First-principles data

monoclinic Al2 P7 Sc5 [C2/m] by SevenNet-l3i5 (machine-learned potential) => compression modulus 99 GPa
Sn3GeSe4, sheet by LDA => ΔH$_{f}$ 0.01 eV atom⁻¹
SiGe [Cm] by GFN1-xTB (tight binding) => cell volume per atom 23.1 Å3/atom
TaW3S7Se [P3m1], +4.5% shear strain between [1-100] and [0001] by PBE+D3(BJ) => electronic density of states near the Fermi level (within about 0.4 eV) 0.176 states/eV per atom, ΔE vs. the undeformed cell 1.869 meV per atom, shear stress 0.661 GPa
trigonal Ga1 In2 Sb3 [P3m1] by MACE-MPA-0 (machine-learned potential) => cell volume per atom 34.0 Å3/atom
rhombohedral B1 Si2 V1 [R3m], at 8 GPa by PBE => ΔV/V$_{0}$ -5.078 %
orthorhombic ordered Sn$_{0.1}$Si$_{0.9}$ [Imm2] by PET-OMat-S (machine-learned potential) => θ$_{D}$ from elastic constants 509.8 K
AgZn [R-3m] by MACE-MPA-0 (machine-learned potential) (remark: doubtful) => relative energy E$_{rel}$ (reference: P4/mmm structure) 8.50 meV per atom